{"formula": "orthorhombic YAsO (100) surface", "sg": "Imm2", "case": "7.8 Å film", "xc": "HSE06", "remark": "doubtful: it includes the strain energy of another functional's geometry", "surface energy γ [J m-2]": 0.79}
{"formula": "tetragonal BaPtPdIn₂", "sg": "P4/nmm", "case": "neutral Ba interstitial (Baᵢ), 30-atom cell, from the pure elements", "xc": "r2SCAN", "energy of formation [eV]": 2.25}
{"formula": "monoclinic Na₄Cd₄P₂BiSb", "sg": "Pm", "xc": "r2SCAN", "atomic volume [Å³/atom]": 25.1}
{"formula": "Ti3Co4Zn", "sg": "R-3m", "case": "Mn substituting for Ti (14-fold site), 1 in 12", "xc": "r2SCAN+rVV10", "remark": "doubtful: it includes the strain energy of another functional's geometry", "substitutional energy [eV]": 0.54}
{"formula": "rhombohedral Zr₃O", "sg": "R-3c", "case": "Na-on-Zr substitution (NaZr), 1 in 24", "xc": "HSE06", "remark": "doubtful: it includes the strain energy of another functional's geometry", "substitutional energy [eV]": 2.55}
{"formula": "cubic GaAs", "case": "Sb-on-Ga substitution (SbGa), 6.25% Sb", "xc": "HSE06", "calculated largest gap near EF [eV]": 0.514, "calculated ε(lowest unoccupied) − ε(highest occupied) [eV]": 0.160, "measured": "undoped GaAs (zincblende, F-43m): band gap 1.5 eV"}
{"formula": "monoclinic Sc₂Pd₂Pt₂Zn₃", "sg": "Cm", "xc": "r2SCAN", "atomic volume [Å³/atom]": 15.6}
{"formula": "orthorhombic Mn₃Si (001) surface", "sg": "Pmmn", "case": "4.2 Å film", "xc": "HSE06", "remark": "doubtful: the cells may differ in a second way, such as a distortion that only some of them made, so their differences needn't come from the stated change", "WF [eV]": 4.36}
{"formula": "VPt₃S₂Se₆", "case": "Rh-on-Pt substitution (Rh_Pt) (site 3 of 3) in a sheet, 16.7% Rh", "xc": "r2SCAN+rVV10", "valence band maximum below the vacuum level [eV]": 5.72}
{"formula": "cubic Hf₄Co₇Si₆", "sg": "Im-3m", "case": "Al-on-Co substitution (AlCo) (6-fold site), 1 in 14", "xc": "vdW-DF-cx", "remark": "doubtful: it includes the strain energy of another functional's geometry", "substitutional energy [eV]": 2.27}
{"formula": "trigonal NbGe₂", "sg": "P3₂12", "case": "W-on-Nb substitution (WNb), 1 in 9", "xc": "SevenNet-0 (machine-learned potential)", "substitutional energy [eV]": 1.08}
{"formula": "orthorhombic LaPtAl (001) surface", "sg": "Pnma", "case": "7.8 Å film", "xc": "MS-PBEl", "near-Fermi-level density of states (DOS, window half-width ≈ 0.2 eV) [states/eV per atom]": 0.898}
{"formula": "orthorhombic HfNbTi₂O₈", "sg": "Cmmm", "xc": "SevenNet-l3i5 (machine-learned potential)", "ΔHf [eV atom⁻¹]": -2.98}
{"formula": "Ge-I", "case": "substitutional Zn (ZnGe), 1 in 54", "xc": "PBEsol", "remark": "doubtful", "substitutional energy [eV]": 0.74}
{"formula": "cubic TaC", "case": "Fe-on-Ta substitution (FeTa), 1 in 16", "xc": "SevenNet-0 (machine-learned potential)", "substitutional energy [eV]": 2.56}
{"formula": "MgCdIn4O8", "sg": "R3m", "xc": "r2SCAN+D3(BJ)-ATM", "calculated largest gap near EF [eV]": 1.178, "calculated ε(lowest unoccupied) − ε(highest occupied) [eV]": 1.178}